We ran DFT (PBEsol) on PtNi5 [C2/m] and found that its smallest interatomic separation is 2.413 Å. We ran DFT (PBE) on CdSn2SeTe2 [P21/m] and found that its smallest interatomic separation is 2.858 Å. When BiS2 [C2/m] is calculated with DFT (PBEsol), the smallest interatomic separation is 2.064 Å. When a (001)-oriented surface of Li4NH [I41/a] (9.8 Å film) is calculated with DFT (r2SCAN) (remark: doubtful), the smallest interatomic separation is 1.846 Å. We ran DFT (PBE) on a (100)-oriented surface of zhangpeishanite (BaFCl) (6.6 Å film) (remark: doubtful) and found that its smallest interatomic separation is 2.500 Å. When the (001) surface of rock-salt AgCl [Fm-3m] (16.8 Å film) is calculated with DFT (PBE) (remark: doubtful), the smallest interatomic separation is 2.746 Å. When NaLiSb2Se4 [Cm] is calculated with DFT (PBEsol), the smallest interatomic separation is 2.518 Å. When Sn3SeTe2 [C2/m] is calculated with DFT (r2SCAN), the smallest interatomic separation is 3.027 Å. We ran DFT (PBEsol) on Zn2HgCdS4 [Cm] and found that its smallest interatomic separation is 2.311 Å. We ran DFT (PBE) on SnGe2STe2 [Cm] and found that its smallest interatomic separation is 2.513 Å. We ran DFT (PBEsol) on Cr3S4 [C2/m] (remark: not the ground state) and found that its smallest interatomic separation is 2.307 Å. We ran DFT (PBE) on Y2Sc3N5 [C2/m] and found that its smallest interatomic separation is 2.203 Å. When NiFeB2 [P21/m] is calculated with DFT (PBEsol), the smallest interatomic separation is 1.794 Å. We ran DFT (PBE) on a (001)-oriented surface of ordered Hf0.5Zr0.5O2 [P21] (15.9 Å film) and found that its smallest interatomic separation is 1.934 Å. We ran DFT (PBEsol) on ScInN2 [C2/m] and found that its smallest interatomic separation is 2.225 Å. We ran DFT (r2SCAN) on SnGeSb2Te5 [Cm] and found that its smallest interatomic separation is 2.763 Å. We ran DFT (PBE) on GaAlN2 [Cm] and found that its smallest interatomic separation is 1.898 Å. We ran DFT-LDA on GeSiN2O [Cc] and found that its smallest interatomic separation is 1.629 Å. When ordered Hf0.5Ti0.5O2 [P2/c] is calculated with DFT (PBE), the smallest interatomic separation is 1.928 Å. We ran DFT (PBEsol) on ZrHfCo4Si4 [C2/m] and found that its smallest interatomic separation is 2.220 Å. We ran DFT (PBEsol) on Cu5Ni2 [C2/m] and found that its smallest interatomic separation is 2.471 Å. We ran DFT (r2SCAN) on R-Nb2O5 [C2/m] and found that its smallest interatomic separation is 1.778 Å. We ran DFT (PBE) on Sn2Pb2Pd [P2/c] and found that its smallest interatomic separation is 2.797 Å. We ran DFT (PBE) on Hf4AuCu [C2/m] and found that its smallest interatomic separation is 2.890 Å.